Simulation summary

formula; system; theory; remark; result
cyclo[C(C)CHCHC(CC)CHCH]* → CHCHC(CC)CHCHCC* on Ru(0001); -; r²SCAN+rVV10//rev-vdW-DF2; not checked against measurements; reaction energy for separately adsorbed reactants and products 0.55 eV
CCHCHCHO* + O* → CCHCCHO* + OH* on Mo(321); -; rev-vdW-DF2; not checked against measurements; reaction energy for separately adsorbed reactants and products 0.33 eV
NH2-terminated α-cristobalite SiO2(101) (4.9 NH2/nm²); reaction NH2* + BuSH → SBu* + NH3 (BuSH = butanethiol), supercell area of 1.63 nm²; optB88-vdW//r²SCAN+rVV10; "not checked against measurements; the slab has a lower form; the surface is metastable, as it has a lower form"; E(separated products) − E(separated reactants) -0.10 eV
CCHCHCHCCHCHC* → CCHCHCHC* + CHCHC* on Rh(111) precovered with 4.0 N atoms/nm²; A = 1.01 nm²; r²SCAN+rVV10//rev-vdW-DF2; "not checked against measurements; the layer rearranges into a higher form than its reference, and a lower one may exist; the slab's lower magnetic state isn't used"; reaction energy for separately adsorbed reactants and products 0.26 eV
Si(111) with one H on each top Si atom; etch step (*Si)Ge(OH)3 → *Si(OH) + Ge(OH)2(g) (Ge(OH)2 leaving), cell area 1.15 nm²; ωB97M-V//r²SCAN+rVV10 with a CCSD(T) cluster correction; not checked against measurements; reaction energy to the adsorbed products, before desorption 0.08 eV
bare W(110); "reaction Hf(OiPr)4 → Hf(OiPr)3* + OiPr* (Hf(OiPr)4 = tetraisopropoxohafnium) at a full inhibitor layer of (dimethylamino)trimethylsilane (bound by SiMe3(NMe2) → SiC5H14N* + ½ H2; 2.0 per nm²), 1.48 nm² cell"; r²SCAN+rVV10; "not checked against measurements; a product has no bond to the surface, and might desorb; the inhibitors move aside, over an unknown barrier"; final-state energy with products adsorbed, relative to reactants at infinite separation 1.12 eV
NH2N(ads) → NH2(ads) + N(ads) on the Ir(211) surface; -; RPBE//rev-vdW-DF2; not checked against measurements; reaction energy for separately adsorbed reactants and products -1.53 eV